Calculations on gaseous PdH2 (name: palladium dihydride) with binary-encounter-Bethe (BEB) theory on G0W0 levels//ωB97X-D3(BJ) (remark: not checked against measurements; a species has a lower, rearranged form) yield a total ionization cross section at an incident electron energy of 70 eV of 7.21 Å², a total ionization cross section at an incident electron energy of 100 eV of 7.10 Å², a total ionization cross section at an incident electron energy of 200 eV of 5.85 Å², a total ionization cross section at an incident electron energy of 500 eV of 3.58 Å² and a total ionization cross section at an incident electron energy of 1000 eV of 2.21 Å².

Calculations on gaseous RuBr(CO)3 (name: bromotricarbonylruthenium) with binary-encounter-Bethe (BEB) theory on G0W0 levels//ωB97X-D3(BJ) (remark: not checked against measurements) yield a total ionization cross section at an incident electron energy of 70 eV of 18.9 Å², a total ionization cross section at an incident electron energy of 100 eV of 18.7 Å², a total ionization cross section at an incident electron energy of 200 eV of 15.3 Å², a total ionization cross section at an incident electron energy of 500 eV of 9.23 Å² and a total ionization cross section at an incident electron energy of 1000 eV of 5.67 Å².